Computed values

## GdPd₂In [Immm, No. 71]
rev-vdW-DF2+U+SOC results
magnetization M: 1.81 Bohr magnetons per atom

## ScTaB2 [Amm2]
DFT (LDA) results
enthalpy of formation: -0.66 eV/atom

## BeZn₄SSe₄ [R3m, No. 160]
DFT (r2SCAN) results
atomic volume: 21.0 Å³/atom

## CaCdCu₄O₆ [Pmm2, No. 25]
hybrid DFT (HSE06) results
density of states within about 0.4 eV of the Fermi energy: 0.201 states/eV per atom

## AgNi5 [Pmmm]
EAM (force field) results
remark: without LO-TO splitting
maximum zone-center phonon frequency (no LO-TO splitting): 294 cm-1

## hexagonal close-packed lutecium, biaxially strained by +3% in the (11-20) plane, cell otherwise fixed
PET-OMat-S (machine-learned potential) results
remark: without LO-TO splitting
maximum zone-center phonon frequency (no LO-TO splitting): 103 cm-1

## NaLiCdTiO₄ [I-4, No. 82], biaxially strained by -3% in the (001) plane
CHGNet 0.3.0 (machine-learned potential) results
atomic volume: 13.9 Å³/atom

## calcium magnesium dioxide (CaMgO₂) [Pmmn, No. 59]
DFT-PBEsol results
low-frequency dielectric constant: 22.9

## PtPdAgIn [Pmmm, No. 47]
HSEsol results
lowest Γ-point phonon frequency excluding acoustic modes (imaginary reported as negative): 100.0 cm-1

## HfTi₃CN₃ [Pm-3m, No. 221]
HSE03 results
atomic volume: 10.1 Å³/atom

## Ca₄AsSeSCl [I-4m2, No. 119], under uniaxial strain of +0.5% in the [100] direction
B3LYP results
theoretical energy band gap: 2.66 eV

## ZrTaMo₂ [Fm-3m, No. 225], same cell size and shape as ZrTaNb₂
LDA (VWN) results
density of states within about 0.2 eV of the Fermi energy: 1.362 states/eV per atom
Fermi velocity averaged over the Fermi surface: 4.723 10⁵ m/s